First-principles data

hexagonal InAu (space group No. 194) by DFT-r2SCAN -> electrical resistivity at 300 K 11.6 micro-ohm cm
cubic AlPtMoW (space group No. 216) by MACE-MPA-0 (machine-learned potential) -> bulk modulus 284 GPa
tetragonal Al2ScSi (space group No. 119) by DFT-PBEsol -> direction-averaged ρλ 14.09 10⁻¹⁶ Ω m², basal-plane ρλ 13.87 10⁻¹⁶ Ω m², c-axis resistivity–mean free path product 14.55 10⁻¹⁶ Ω m², isotropic Poisson ratio (VRH) 0.183, polycrystalline longitudinal elastic wave velocity v_l 7.868 km s⁻¹, aggregate shear-wave velocity V_S 4.902 km s⁻¹
triclinic AgTiF6 (space group No. 2), +1.5% biaxial (001) strain at constant perpendicular cell length by HISS (remark: without LO-TO splitting) -> maximum zone-center phonon frequency (no LO-TO splitting) 686 cm^-1
trigonal Sc2GeSb2Te7 (space group No. 164) by rVV10 -> CBM effective mass 0.62 m0
tetragonal CuTi2Ge (space group No. 123), under biaxial strain of -1% in the (001) plane by optPBE-vdW -> lowest optical phonon frequency at Γ (imaginary shown as negative) 123.1 cm^-1
IrPtCu (space group P4/nmm) by DFT-HSE06 (remark: without LO-TO splitting) -> maximum zone-center phonon frequency (no LO-TO splitting) 230 cm^-1
trigonal AlBPSb (space group No. 156), +2% biaxial (0001) strain at constant perpendicular cell length by DFT-r2SCAN -> average distance from each atom to its closest neighbor 2.187 angstrom, minimum first-shell distance around B 2.008 angstrom, d_max from B to its first coordination shell 2.008 angstrom
orthorhombic Pd2LaAs2 (space group No. 69) by DFT-PBEsol -> average DOS within approximately ±0.4 eV of the Fermi level 0.358 states/eV per atom, highest Γ-point phonon frequency of the simulation cell 242.2 cm^-1
tetragonal LuSi2NbO8 (space group No. 82) by DFT-PBEsol (remark: without LO-TO splitting) -> maximum zone-center phonon frequency (no LO-TO splitting) 861 cm^-1
orthorhombic In3BP2Sb2 (space group No. 25) by optPBE-vdW -> lowest optical phonon frequency at Γ (imaginary shown as negative) -211.9 cm^-1
monoclinic Pb2AgBr5 (space group No. 15) by DFT-HSE06 -> calculated lowest direct bandgap 3.076 eV